DFT results

DFT-PBE gives a (100) film of ordered Zr0.5Ti0.5Si (about 10 Å thick (on the ordered crystal's own axes)) a work function φ of 3.57 eV.
DFT-r2SCAN gives the (11-20) surface of W2MoN3 (space group P-6m2) (4.3 Å film) a work function φ of 4.32 eV.